Relaxed structures from a DFT study of the reaction Si-O + HCl → Si-Cl + H-O of one molecule with one Si-O bond in amorphous Al2SiO5

They can include metastable forms, forms that only their symmetry keeps from distorting, and reference structures, such as a clean host or a free molecule. Many lattices were held, and may come from another functional. Learned potentials proposed many of the starting structures, and made any amorphous part.

A cell of the film with the gas or its products, at a minimum along the reaction's path (28 Al, 1 Cl, 1 H, 70 O and 14 Si atoms), relaxed in r2SCAN+rVV10:
114
Lattice="10.8393 -0.0528 -0.0692 -0.0423 11.0346 0.3796 -0.0398 0.3741 11.6081" pbc="T T T"
O 5.774 5.157 0.447
Al 4.752 9.443 0.498
O 4.208 0.206 0.55
Si 4.494 4.195 0.568
O 3.133 8.805 0.623
O 6.148 7.762 0.812
O 7.533 0.527 0.909
O 0.383 8.684 0.856
Al 9.86 9.714 0.908
O 10.273 0.287 1.096
H 9.727 5.978 1.218
Si 0.594 3.97 1.416
Si 1.828 8.933 1.549
Cl 8.492 5.768 1.598
O 0.45 5.523 1.71
O 10.243 2.914 1.82
O 1.897 3.229 1.947
O 7.08 2.913 2.049
O 8.643 9.059 2.04
Al 6.927 8.599 2.121
O 5.548 9.637 2.108
Si 7.324 1.362 2.216
Si 10.245 1.35 2.248
O 4.495 3.877 2.225
O 1.648 10.28 2.411
O 2.124 7.719 2.748
Al 4.531 10.975 2.728
Al 3.201 2.943 3.009
O 6.137 0.67 3.117
O 3.378 1.218 3.054
O 8.77 1.223 3.094
Al 6.093 3.824 3.104
Al 0.768 6.563 3.093
Al 1.979 0.12 3.487
O 0.296 0.999 3.638
O 6.694 5.273 3.689
O 10.37 7.427 3.716
O 7.308 7.841 3.732
Al 9.046 8.457 3.724
O 3.662 9.832 3.876
O 4.841 7.084 3.968
Al 3.429 8.05 3.95
O 1.553 5.414 4.114
O 5.602 2.781 4.439
Si 6.326 6.65 4.373
Al 9.381 0.526 4.684
O 3.133 3.472 4.763
O 9.05 9.821 4.824
Al 6.084 0.895 4.912
Si 2 4.612 5.38
O 7.793 1.096 5.6
O 5.49 10.234 5.64
O 2.127 10.87 5.614
O 2.998 8.232 5.664
Si 4.546 3.06 5.759
Al 3.684 9.94 5.775
O 4.748 1.434 6.048
O 6.75 6.519 5.96
O 5.136 4.5 6.247
O 0.9 3.904 6.313
O 2.796 5.6 6.425
O 10.293 11.083 6.511
Al 9.179 9.608 6.698
O 9.308 7.822 6.765
Al 2.154 7.457 7.041
Al 7.524 7.625 7.144
O 7.488 9.416 7.052
Al 1.114 10.691 7.055
Al 6.599 4.948 7.221
O 3.635 2.987 7.283
Al 7.65 1.651 7.368
O 7.251 3.329 7.386
O 1.071 8.936 7.441
Al 5.794 9.854 7.38
Al 3.702 1.076 7.533
O 0.697 6.466 7.623
O 3.957 10.305 7.572
O 1.901 0.98 7.682
Al 3.792 4.73 7.671
Al 0.923 4.745 7.85
O 6.34 0.356 7.888
O 5.796 8.105 7.974
O 7.783 6.082 8.122
Al 10.54 7.844 8.079
O 8.911 0.995 8.374
O 5.183 5.576 8.425
O 3.255 7.368 8.36
O 9.731 9.542 8.543
Si 4.746 7.16 8.789
O 0.141 3.39 8.936
O 2.402 4.69 8.878
Al 1.148 1.749 9.093
O 4.304 1.155 9.292
Si 5.824 0.488 9.445
O 9.87 7.084 9.508
Si 9.665 10.839 9.493
O 0.314 0.371 9.641
Si 8.553 6.218 9.576
O 8.945 4.721 10.032
O 6.783 1.59 10.054
Si 10.064 3.627 10.243
O 2.226 2.393 10.373
O 4.879 7.34 10.374
Al 2.216 4.201 10.541
O 7.452 6.874 10.53
O 5.591 10.152 10.612
O 9.453 2.336 10.841
Al 3.802 1.751 10.933
Al 8.18 1.197 10.976
O 8.909 10.588 10.978
O 0.499 4.258 11.298
O 4.607 3.205 11.362
Si 6.089 6.945 11.359
O 3.065 5.195 11.664

A cell of the film with the gas or its products, at a minimum along the reaction's path (28 Al, 1 Cl, 1 H, 70 O and 14 Si atoms), relaxed in r2SCAN+rVV10:
114
Lattice="10.8393 -0.0528 -0.0692 -0.0423 11.0346 0.3796 -0.0398 0.3741 11.6081" pbc="T T T"
O 5.74 5.15 0.418
Al 4.77 9.452 0.493
O 4.255 0.268 0.555
Si 4.379 4.324 0.595
O 3.14 8.854 0.613
O 6.142 7.753 0.814
O 0.389 8.691 0.85
O 7.552 0.519 0.898
Al 9.85 9.702 0.895
O 10.276 0.269 1.091
Si 0.612 3.953 1.397
H 9.82 5.792 1.412
Si 1.832 8.945 1.539
Cl 8.481 5.767 1.566
O 0.398 5.498 1.746
O 10.262 2.897 1.805
O 7.063 2.895 2.019
O 1.917 3.239 1.956
O 8.639 9.051 2.035
Al 6.926 8.587 2.122
O 5.552 9.637 2.102
Si 7.332 1.35 2.204
Si 10.25 1.337 2.237
O 4.487 3.873 2.203
O 1.66 10.289 2.407
O 2.135 7.721 2.728
Al 4.539 10.976 2.734
Al 3.211 2.938 3.027
O 6.151 0.659 3.114
O 3.384 1.214 3.065
O 8.775 1.227 3.087
Al 6.097 3.82 3.08
Al 0.783 6.569 3.1
Al 1.98 0.118 3.489
O 0.296 0.992 3.635
O 6.674 5.258 3.706
O 10.38 7.431 3.712
O 7.309 7.832 3.733
Al 9.048 8.45 3.715
Al 3.429 8.047 3.949
O 3.668 9.827 3.875
O 4.843 7.084 3.967
O 1.586 5.443 4.131
O 5.578 2.777 4.409
Si 6.325 6.643 4.379
Al 9.386 0.523 4.676
O 3.136 3.481 4.77
O 9.056 9.819 4.81
Al 6.089 0.893 4.906
Si 2.013 4.627 5.399
O 7.796 1.1 5.591
O 5.488 10.238 5.638
O 2.129 10.864 5.613
O 2.996 8.228 5.663
Si 4.552 3.061 5.756
Al 3.686 9.934 5.776
O 6.752 6.516 5.965
O 4.776 1.441 6.059
O 0.917 3.921 6.334
O 5.152 4.488 6.257
O 2.819 5.601 6.45
O 10.29 11.078 6.506
Al 9.182 9.595 6.68
O 9.314 7.809 6.751
Al 2.159 7.455 7.05
O 7.489 9.413 7.028
Al 7.531 7.622 7.145
Al 1.111 10.686 7.053
Al 6.615 4.948 7.223
O 3.632 2.982 7.274
Al 7.655 1.652 7.357
O 7.264 3.329 7.389
O 1.065 8.932 7.436
Al 5.801 9.859 7.379
Al 3.695 1.081 7.526
O 3.961 10.312 7.57
O 1.895 0.98 7.665
Al 3.809 4.715 7.69
O 0.717 6.458 7.652
O 6.349 0.36 7.898
Al 0.961 4.737 7.894
O 5.808 8.111 7.976
O 7.798 6.076 8.125
Al 10.54 7.835 8.075
O 8.895 0.991 8.383
O 5.194 5.584 8.427
O 3.264 7.389 8.363
O 9.702 9.526 8.524
Si 4.753 7.168 8.785
O 0.136 3.383 8.918
O 2.447 4.658 8.925
Al 1.104 1.732 9.068
O 4.301 1.166 9.289
Si 5.824 0.508 9.45
O 9.866 7.101 9.512
Si 9.645 10.816 9.478
O 0.305 0.325 9.6
Si 8.567 6.212 9.583
O 6.76 1.621 10.08
O 8.984 4.727 10.05
Si 10.106 3.628 10.249
O 2.149 2.318 10.369
O 4.881 7.359 10.369
O 7.445 6.861 10.521
Al 2.378 4.14 10.608
O 5.599 10.168 10.612
O 9.474 2.332 10.828
Al 3.736 1.735 10.912
Al 8.189 1.207 10.959
O 8.897 10.581 10.97
O 4.229 3.386 11.227
O 0.549 4.234 11.299
Si 6.088 6.947 11.348
O 2.956 5.374 11.751

A cell of the film with the gas or its products, at a minimum along the reaction's path (28 Al, 1 Cl, 1 H, 70 O and 14 Si atoms), relaxed in r2SCAN+rVV10:
114
Lattice="10.8393 -0.0528 -0.0692 -0.0423 11.0346 0.3796 -0.0398 0.3741 11.6081" pbc="T T T"
O 5.755 4.931 0.236
Al 4.557 9.618 0.403
O 4.149 0.309 0.53
O 2.997 8.894 0.463
Si 4.329 4.307 0.577
O 0.315 8.646 0.826
Al 9.711 9.554 0.819
O 7.479 0.557 0.852
H 1.652 5.783 0.919
O 10.137 0.072 1.064
O 6.219 7.296 1.163
O 10.276 2.623 1.481
O 0.822 5.691 1.471
Si 1.753 8.981 1.488
Si 0.403 4.003 1.578
O 7.036 2.924 2.025
O 8.493 8.96 1.972
O 5.425 9.586 1.963
Si 10.192 1.186 2.151
Si 7.284 1.37 2.173
O 1.766 3.381 2.159
O 4.438 3.898 2.189
Al 6.785 8.531 2.168
O 1.663 10.364 2.305
O 2.106 7.793 2.673
Al 4.474 10.967 2.716
O 3.334 1.242 3.046
O 8.726 1.208 3.04
O 6.088 0.657 3.065
Al 3.15 2.975 3.051
Al 6.065 3.863 3.069
Cl 9.916 4.697 3.119
Al 0.717 6.621 3.082
Al 1.934 0.117 3.449
O 0.231 0.929 3.575
O 6.695 5.313 3.636
O 10.397 7.636 3.629
Al 8.972 8.51 3.683
O 7.251 7.878 3.808
O 3.616 9.813 3.855
O 4.801 7.078 4.046
Al 3.348 8.002 3.977
O 1.76 5.758 4.192
O 5.545 2.819 4.396
Si 6.299 6.642 4.41
Al 9.337 0.552 4.651
O 3.132 3.587 4.773
O 8.969 9.86 4.785
Al 6.036 0.929 4.872
Si 2.054 4.788 5.401
O 7.742 1.142 5.559
O 5.44 10.275 5.61
O 2.08 10.879 5.578
O 2.979 8.258 5.706
Si 4.52 3.105 5.758
Al 3.641 9.96 5.751
O 4.718 1.477 6.026
O 6.758 6.479 5.995
O 0.917 4.061 6.273
O 5.154 4.496 6.299
O 2.864 5.665 6.534
O 10.246 11.077 6.474
Al 9.131 9.594 6.635
O 9.277 7.801 6.724
O 7.439 9.419 6.992
Al 1.071 10.706 7.029
Al 2.191 7.511 7.14
Al 7.498 7.635 7.165
Al 7.613 1.675 7.334
O 3.6 3.005 7.282
Al 6.599 4.971 7.277
Al 5.755 9.878 7.348
O 7.268 3.361 7.42
Al 3.643 1.109 7.499
O 1.049 8.969 7.465
O 3.916 10.343 7.546
O 1.842 1.022 7.621
O 0.733 6.503 7.662
Al 3.794 4.717 7.752
O 6.291 0.38 7.873
Al 0.954 4.776 7.886
O 5.77 8.133 7.97
Al 10.513 7.849 8.051
O 7.725 6.148 8.244
O 8.852 0.964 8.314
O 5.166 5.603 8.481
O 3.262 7.454 8.505
O 9.622 9.492 8.481
O 0.111 3.423 8.889
Si 4.771 7.198 8.861
Al 1 1.732 9.02
O 2.415 4.67 8.964
O 4.243 1.186 9.276
Si 5.777 0.533 9.426
Si 9.583 10.79 9.422
O 9.895 7.089 9.504
Si 8.594 6.215 9.656
O 0.215 11.308 9.89
O 6.738 1.626 10.046
O 8.963 4.702 10.067
O 2.015 2.301 10.345
Si 10.106 3.619 10.259
O 5.08 7.403 10.428
Al 2.261 4.14 10.647
O 5.527 10.193 10.601
O 9.489 2.254 10.691
O 7.64 6.804 10.805
Al 8.169 1.187 10.925
Al 3.592 1.732 10.865
O 8.815 10.535 10.899
O 4.019 3.372 11.252
O 0.49 4.276 11.344
Si 6.178 6.815 11.457
O 2.931 5.439 11.745

A cell of the film after the reaction (28 Al, 1 Cl, 1 H, 70 O and 14 Si atoms), relaxed in r2SCAN+rVV10:
114
Lattice="10.8393 -0.0528 -0.0692 -0.0423 11.0346 0.3796 -0.0398 0.3741 11.6081" pbc="T T T"
O 2.899 5.047 0.212
Al 4.535 9.602 0.365
O 2.972 8.892 0.454
O 4.219 0.293 0.551
O 5.648 5.14 0.647
Si 4.271 4.358 0.701
O 7.436 0.541 0.831
O 6.912 7.411 0.809
O 0.284 8.681 0.787
Al 9.734 9.668 0.786
O 10.178 0.24 0.914
H 1.559 5.749 0.934
O 10.129 2.718 1.525
O 0.734 5.651 1.5
Si 1.722 8.955 1.478
Si 0.376 3.973 1.62
O 5.414 9.44 1.905
O 6.947 2.887 2.023
Al 6.909 8.563 2.042
O 8.58 9.158 2.034
Si 10.149 1.237 2.116
Si 7.231 1.341 2.158
O 1.715 3.3 2.184
O 4.334 3.86 2.28
O 1.618 10.325 2.313
O 2.06 7.752 2.647
Al 4.474 10.866 2.727
O 8.687 1.179 3.002
O 6.063 0.594 3.055
O 3.313 1.182 3.065
Al 3.083 2.911 3.123
Al 6 3.851 3.07
Al 0.685 6.586 3.137
Cl 10.045 4.641 3.371
O 0.196 0.938 3.526
O 6.68 5.295 3.595
O 10.378 7.627 3.655
O 7.262 7.862 3.695
Al 8.981 8.543 3.684
O 3.597 9.729 3.846
Al 1.851 11.128 3.818
O 4.785 7.057 3.984
Al 3.285 7.911 4.002
O 1.83 5.835 4.253
Si 6.295 6.65 4.331
O 5.48 2.789 4.391
Al 9.316 0.569 4.62
O 3.034 3.561 4.839
O 8.955 9.874 4.799
Al 5.999 0.927 4.86
O 7.719 1.149 5.537
Si 2.017 4.836 5.48
O 5.422 10.269 5.59
O 2.066 10.854 5.565
O 2.965 8.22 5.747
Al 3.627 9.916 5.738
Si 4.471 3.098 5.776
O 6.755 6.508 5.916
O 4.697 1.47 6.044
O 5.096 4.511 6.243
O 0.839 4.189 6.359
O 10.254 11.135 6.428
O 2.839 5.703 6.608
Al 9.131 9.647 6.632
O 9.307 7.858 6.746
O 7.443 9.43 6.979
Al 1.055 10.703 7.013
Al 7.515 7.641 7.105
Al 6.548 4.977 7.196
Al 2.199 7.517 7.249
Al 7.596 1.697 7.304
O 3.585 2.994 7.32
Al 5.754 9.858 7.321
O 7.211 3.369 7.371
Al 3.66 1.065 7.503
O 1.069 8.989 7.508
O 3.934 10.309 7.537
O 1.876 0.926 7.668
Al 3.731 4.706 7.8
O 6.306 0.363 7.855
O 0.713 6.566 7.881
O 5.783 8.105 7.918
Al 0.809 4.799 8.03
O 7.708 6.128 8.129
Al 10.486 7.951 8.122
O 8.84 1.084 8.351
O 5.158 5.565 8.444
O 9.69 9.67 8.428
O 3.313 7.465 8.6
O 0.269 3.167 8.922
Si 4.838 7.163 8.857
O 2.369 4.677 9.023
Al 1.179 1.633 9.122
O 4.237 1.157 9.273
Si 5.759 0.481 9.395
O 9.679 4.906 9.356
Si 9.575 10.903 9.439
Si 8.637 6.154 9.485
O 9.544 7.44 9.543
O 0.217 0.35 9.674
O 6.627 1.617 10.063
Si 10.203 3.607 10.159
O 2.153 2.271 10.45
O 5.329 7.288 10.389
O 5.487 10.134 10.547
O 9.137 2.63 10.717
Al 2.281 4.113 10.693
O 7.655 5.919 10.736
Al 8.098 1.278 10.912
Al 3.773 1.793 10.906
O 8.763 10.629 10.885
O 4.142 3.463 11.278
O 0.503 4.199 11.361
Si 6.397 6.664 11.431

A cell of the film after the gas was taken out (28 Al, 70 O and 14 Si atoms), relaxed in r2SCAN+rVV10:
112
Lattice="10.8393 -0.0528 -0.0692 -0.0423 11.0346 0.3796 -0.0398 0.3741 11.6081" pbc="T T T"
O 5.876 5.001 0.352
Al 4.584 9.556 0.438
O 4.09 0.217 0.539
Si 4.537 4.147 0.539
O 3.041 8.793 0.581
O 7.519 0.539 0.889
O 0.328 8.672 0.884
Al 9.804 9.688 0.911
O 10.249 0.253 1.095
O 6.316 7.454 1.066
Si 0.516 3.989 1.431
Si 1.772 8.92 1.564
O 10.202 2.872 1.783
O 0.228 5.496 1.77
O 7.098 2.92 2.048
O 1.858 3.303 1.968
O 5.486 9.62 1.981
O 8.596 9.066 2.062
Si 10.208 1.324 2.235
Si 7.307 1.365 2.2
O 4.511 3.884 2.208
Al 6.878 8.613 2.159
O 1.638 10.275 2.423
O 2.076 7.709 2.75
Al 4.496 10.962 2.713
O 3.35 1.231 3.038
Al 3.189 2.971 2.985
O 6.106 0.66 3.083
O 8.742 1.198 3.091
Al 6.122 3.867 3.084
Al 0.677 6.553 3.079
Al 1.94 0.151 3.479
O 0.265 1.008 3.635
O 6.78 5.323 3.616
O 10.293 7.409 3.737
Al 9.007 8.479 3.747
O 7.264 7.908 3.796
O 3.687 9.792 3.857
O 4.824 7.031 4.012
Al 3.406 8.005 3.959
O 1.576 5.487 4.117
O 5.635 2.815 4.423
Si 6.337 6.645 4.379
Al 9.379 0.54 4.693
O 3.158 3.515 4.742
O 9.052 9.84 4.84
Al 6.087 0.91 4.889
Si 2.03 4.665 5.368
O 7.789 1.114 5.598
O 5.498 10.25 5.622
O 2.126 10.868 5.59
Si 4.564 3.085 5.737
O 3.015 8.236 5.683
Al 3.691 9.942 5.744
O 4.746 1.452 6.009
O 6.787 6.493 5.97
O 0.932 3.936 6.292
O 5.165 4.507 6.255
O 2.841 5.624 6.433
O 10.301 11.091 6.517
Al 9.183 9.614 6.704
O 9.315 7.825 6.768
O 7.489 9.423 7.049
Al 1.128 10.696 7.046
Al 2.209 7.476 7.089
Al 7.531 7.633 7.153
O 3.653 2.996 7.27
Al 6.616 4.963 7.25
Al 7.645 1.66 7.371
O 7.274 3.345 7.41
Al 5.791 9.858 7.358
Al 3.707 1.092 7.501
O 1.101 8.951 7.461
O 3.955 10.32 7.543
O 0.737 6.483 7.601
O 1.907 0.998 7.655
Al 3.81 4.732 7.677
Al 0.938 4.76 7.835
O 6.324 0.358 7.88
O 5.794 8.112 7.964
Al 10.567 7.847 8.061
O 7.756 6.14 8.203
O 8.9 0.984 8.368
O 5.191 5.576 8.446
O 3.288 7.386 8.446
O 9.73 9.532 8.543
Si 4.795 7.164 8.842
O 0.152 3.395 8.913
O 2.408 4.699 8.873
Al 1.14 1.76 9.06
O 4.285 1.149 9.277
Si 5.806 0.483 9.435
O 9.948 7.056 9.489
Si 9.666 10.834 9.486
O 0.318 0.375 9.613
Si 8.617 6.224 9.615
O 6.775 1.573 10.043
O 8.96 4.695 9.991
Si 10.082 3.617 10.228
O 2.201 2.414 10.35
O 5.078 7.35 10.414
Al 2.199 4.226 10.539
O 5.537 10.151 10.617
O 7.66 6.837 10.737
O 9.471 2.317 10.814
Al 3.751 1.755 10.899
Al 8.182 1.198 10.958
O 8.9 10.582 10.967
O 0.493 4.269 11.299
O 4.619 3.134 11.381
Si 6.223 6.855 11.446
O 3.127 5.184 11.628

A cell of the film after the reaction (28 Al, 1 Cl, 1 H, 70 O and 14 Si atoms), relaxed in r2SCAN+rVV10:
114
Lattice="10.8393 -0.0528 -0.0692 -0.0423 11.0346 0.3796 -0.0398 0.3741 11.6081" pbc="T T T"
O 5.849 4.835 0.231
Al 4.485 9.623 0.347
O 4.255 0.335 0.527
O 2.874 9.012 0.487
Si 4.324 4.577 0.66
O 7.471 0.609 0.801
O 7.013 7.27 0.795
Al 9.699 9.846 0.837
O 10.193 0.451 0.92
O 0.206 8.804 0.853
Si 0.521 4.014 1.353
Si 1.643 9.066 1.533
O 0.343 5.552 1.642
Cl 4.168 6.569 1.616
O 10.18 2.979 1.797
O 5.439 9.442 1.836
O 1.874 3.343 1.887
Al 6.907 8.503 1.96
O 8.54 9.226 2.027
Si 7.279 1.376 2.145
O 7.063 2.931 2.051
Si 10.181 1.41 2.167
O 4.433 3.834 2.161
O 1.554 10.438 2.352
Al 4.527 10.899 2.688
O 1.907 7.882 2.751
O 6.107 0.615 3.02
O 3.35 1.23 3.031
O 8.722 1.215 3.012
Al 3.139 2.962 2.989
Al 6.029 3.864 3.028
Al 0.611 6.606 3.024
Al 1.914 0.208 3.444
O 6.597 5.361 3.526
O 0.23 1.065 3.567
O 10.127 7.352 3.625
Al 8.931 8.521 3.65
O 7.207 7.897 3.664
O 3.631 9.772 3.791
Al 3.3 7.988 3.973
O 1.555 5.627 4.128
O 5.491 2.792 4.333
O 4.777 7.158 4.31
Si 6.288 6.679 4.357
Al 9.361 0.571 4.607
O 3.035 3.563 4.736
Al 6.036 0.95 4.828
O 9.056 9.865 4.755
Si 1.945 4.786 5.404
O 7.756 1.142 5.523
O 5.434 10.302 5.54
O 2.103 10.916 5.546
Si 4.471 3.106 5.699
O 2.882 8.295 5.7
Al 3.645 9.95 5.699
O 6.871 6.447 5.891
O 4.785 1.503 6.048
O 5.118 4.503 6.186
O 0.803 4.143 6.336
O 10.277 11.137 6.431
O 2.82 5.709 6.453
Al 9.155 9.647 6.601
O 9.352 7.867 6.728
O 7.458 9.415 6.87
Al 1.087 10.715 6.983
Al 7.561 7.632 7.059
O 3.542 3.01 7.206
Al 6.579 4.967 7.153
Al 2.227 7.524 7.2
Al 7.617 1.692 7.288
Al 5.782 9.856 7.259
O 7.256 3.369 7.351
Al 3.679 1.095 7.455
O 1.104 9.026 7.526
O 3.967 10.328 7.496
O 1.906 0.906 7.64
Al 3.715 4.73 7.669
O 6.361 0.322 7.847
O 0.753 6.586 7.791
O 5.805 8.091 7.817
Al 0.733 4.81 7.976
O 7.757 6.145 8.122
Al 10.545 7.979 8.08
O 8.848 1.125 8.387
O 5.17 5.536 8.362
O 9.625 9.673 8.418
O 3.368 7.419 8.554
Si 4.912 7.135 8.793
O 0.265 3.052 8.871
O 2.329 4.642 8.887
Al 1.194 1.549 9.092
O 4.259 1.206 9.217
O 9.842 4.907 9.153
Si 5.747 0.469 9.36
Si 8.777 6.162 9.407
Si 9.561 10.901 9.439
O 9.699 7.427 9.518
O 6.581 1.627 10.048
Si 10.207 3.58 10.039
O 0.184 11.316 10.037
O 5.538 7.255 10.276
O 2.182 2.198 10.375
Al 2.312 4.011 10.525
O 5.419 10.131 10.511
O 9.082 2.767 10.728
O 7.905 5.884 10.708
Al 8.076 1.367 10.864
Al 3.827 1.849 10.888
O 8.756 10.714 10.903
O 0.535 4.15 11.241
O 3.959 3.556 11.304
Si 6.564 6.554 11.339
O 2.861 5.505 11.439
H 2.541 6.41 11.585

A cell of the film after the reaction (28 Al, 1 Cl, 1 H, 70 O and 14 Si atoms), relaxed in r2SCAN+rVV10:
114
Lattice="10.8393 -0.0528 -0.0692 -0.0423 11.0346 0.3796 -0.0398 0.3741 11.6081" pbc="T T T"
Al 4.6 9.548 0.321
O 3.022 8.856 0.355
O 4.269 0.212 0.511
Si 4.519 4.151 0.649
O 6.992 7.483 0.73
O 0.312 8.741 0.707
O 7.44 0.533 0.809
O 5.712 5.207 0.789
Al 9.794 9.765 0.765
O 10.235 0.362 0.87
Si 1.774 8.975 1.368
Si 0.581 3.87 1.463
O 10.185 2.855 1.802
O 0.415 5.385 1.853
O 5.457 9.384 1.893
O 1.879 3.108 2.001
Al 6.997 8.582 2.011
O 8.686 9.172 2.035
Si 7.268 1.331 2.144
Si 10.202 1.282 2.137
O 7.091 2.893 2.061
O 1.682 10.351 2.198
O 4.494 3.721 2.272
O 2.057 7.796 2.56
Al 4.508 10.773 2.694
O 6.083 0.589 3.021
O 3.408 1.056 3.044
O 8.726 1.121 2.98
Al 3.215 2.765 2.992
Al 0.784 6.609 2.999
Al 6.123 3.854 3.09
O 0.241 0.845 3.5
O 6.746 5.333 3.588
O 10.336 7.357 3.685
O 7.312 7.878 3.67
Al 9.064 8.463 3.664
O 3.555 9.635 3.825
Al 1.902 11.049 3.759
O 4.816 7.087 4.038
Al 3.225 7.776 4.034
O 2.099 5.985 4.148
Si 6.333 6.68 4.319
O 5.706 2.829 4.484
Al 9.347 0.522 4.578
O 3.158 3.456 4.69
Cl 0.272 3.728 4.658
Al 6.022 0.892 4.819
O 9.118 9.802 4.778
Si 2.026 4.654 5.048
O 7.743 1.077 5.498
O 5.433 10.222 5.526
O 2.076 10.847 5.525
Al 3.638 9.901 5.676
Si 4.603 3.097 5.77
O 2.919 8.194 5.803
O 4.625 1.413 5.885
O 6.796 6.506 5.907
O 10.279 0.178 6.051
O 4.894 4.685 6.134
H 9.934 5.509 6.473
O 2.201 5.009 6.607
Al 9.16 9.649 6.615
O 9.386 7.861 6.793
O 7.46 9.364 6.84
O 10.235 4.755 6.998
Al 1.061 10.912 6.967
Al 6.459 5.004 7.127
Al 7.587 7.599 7.124
Al 7.579 1.7 7.236
O 6.916 3.301 7.182
Al 5.791 9.792 7.246
O 3.837 2.942 7.358
Al 2.19 7.966 7.432
Al 3.755 1.035 7.46
O 3.952 10.252 7.486
O 1.96 1.078 7.6
O 1.031 9.287 7.641
Al 3.658 4.675 7.702
O 6.333 0.301 7.776
Al 0.847 5.119 7.953
O 0.876 6.889 8.033
O 5.877 8.084 7.97
O 7.71 6.042 8.111
Al 10.458 8.094 8.236
O 8.853 1.211 8.317
O 5.1 5.558 8.37
O 9.582 9.752 8.435
O 3.391 7.52 8.563
Si 4.887 7.141 8.866
O 0.35 3.198 8.989
O 2.371 4.795 8.983
Al 1.309 1.713 9.12
O 4.293 1.031 9.24
Si 5.822 0.383 9.338
Si 9.601 11.03 9.399
Si 8.601 6.144 9.502
O 9.401 7.508 9.524
O 0.287 0.423 9.562
O 9.732 5.011 9.615
O 6.671 1.55 9.977
Si 10.219 3.608 10.149
O 2.399 2.365 10.389
O 5.284 7.221 10.42
O 5.592 10.049 10.52
Al 2.235 4.155 10.587
O 7.581 5.89 10.71
O 9.154 2.664 10.774
Al 8.101 1.321 10.905
Al 4.001 1.793 10.879
O 8.84 10.731 10.866
O 4.787 3.242 11.354
O 0.569 4.113 11.368
Si 6.4 6.675 11.464
O 3.084 5.113 11.742

A cell of the film with the gas or its products, at a minimum along the reaction's path (28 Al, 1 Cl, 1 H, 70 O and 14 Si atoms), relaxed in r2SCAN+rVV10:
114
Lattice="11.0831 -0.0884 0.2983 -0.0924 10.9986 0.2826 0.3009 0.2823 11.0026" pbc="T T T"
Si 1.5 8.565 0.791
O 0.155 1.525 0.966
O 5.5 0.666 1.149
H 4.67 3.238 1.052
Si 4.031 6.641 1.091
O 2.858 7.75 1.103
O 0.212 7.713 1.176
Al 6.767 7.791 1.298
Al 9.588 1.277 1.406
Al 1.676 2.01 1.425
O 8.961 10.618 1.373
O 9.482 4.749 1.68
O 1.615 9.883 1.71
O 7.151 3.036 1.799
Al 9.847 6.701 1.823
O 5.347 7.115 1.871
O 8.423 7.798 1.866
O 3.525 5.375 1.96
O 6.646 9.438 2.234
O 1.72 3.595 2.318
O 4.36 2.873 2.424
Al 8.426 9.439 2.482
Si 3.264 4.038 2.745
Si 5.564 10.577 2.679
Al 8.507 3.761 2.809
Al 5.966 2.304 2.865
O 2.132 1.034 2.992
O 9.199 2.051 2.992
O 4.18 9.921 3.013
Al 2.521 10.293 3.105
O 6.246 0.645 3.49
O 9.817 6.546 3.581
O 7.656 4.98 3.784
Al 0.813 4.182 3.858
O 1.229 5.833 4.074
O 8.801 9.867 4.083
O 3.148 4.067 4.338
Al 0.079 7.069 4.323
O 10.01 3.995 4.379
O 0.058 8.802 4.366
O 0.704 2.492 4.474
O 6.483 2.848 4.485
Si 1.454 0.919 4.57
Al 10.014 2.118 4.59
O 10.889 0.276 4.812
Al 9.037 5.513 4.886
O 2.13 10.276 4.87
Al 6.531 4.576 5.144
O 5.251 5.992 5.112
Si 10.059 9.794 5.052
Al 6.984 1.386 5.401
Al 3.89 4.883 5.644
O 4.044 8.292 5.664
O 8.762 1.747 5.777
O 6.782 8.121 5.799
O 10.129 6.471 5.99
O 1.97 1.167 6.118
Si 5.309 7.386 6.052
O 7.832 5.114 6.227
Al 2.574 9.063 6.152
O 6.757 10.735 6.188
O 5.158 3.875 6.322
O 9.222 9.592 6.527
Si 7.474 9.384 6.559
O 2.745 5.327 6.759
O 1.196 8.084 6.791
O 6.735 2.112 7.169
Si 1.181 1.159 7.533
Al 8.542 2.046 7.546
O 5.231 6.913 7.594
Al 10.626 6.877 7.594
Si 5.667 3.256 7.763
O 2.75 9.791 7.797
O 11.231 2.289 7.891
O 0.411 5.47 7.878
Al 8.014 5.081 8.028
O 0.29 10.704 7.99
O 9.107 3.637 8.082
Si 2.051 5.435 8.168
O 7.532 9.134 8.161
Al 1.163 9.045 8.382
Al 9.639 10.037 8.416
O 8.937 0.634 8.5
O 4.355 2.734 8.537
O 6.476 4.422 8.479
O 8.941 6.517 8.463
Al 10.786 3.757 8.7
O 10.551 8.278 8.731
O 2.227 1.304 8.773
O 2.558 6.777 8.9
O 2.159 4.003 8.97
Al 4.277 7.205 9.02
O 4.778 8.934 9.308
Si 2.985 2.641 9.418
Al 3.432 10.118 9.393
Al 6.506 9.098 9.567
Al 9.068 7.776 9.837
O 4.403 0.341 9.945
O 6.583 2.039 9.909
O 1.917 9.318 10.139
O 9.239 9.604 10.116
Al 8.708 0.215 10.342
O 10.793 4.12 10.387
Si 5.814 0.786 10.513
O 8.231 4.668 10.484
O 7.326 7.891 10.55
O 6.824 10.573 10.526
O 4.672 6.638 10.566
O 8.878 1.955 10.978
O 3.003 2.501 11.016
Al 7.497 3.15 10.972
Cl 5.417 4.229 10.994
Si 9.685 5.047 11.031
O 9.892 6.678 10.97
